According to r²SCAN, trigonal Na₆TiMn₂F₁₈ [P3̄m1] has a total magnetic moment per atom of 0.22 μB/atom.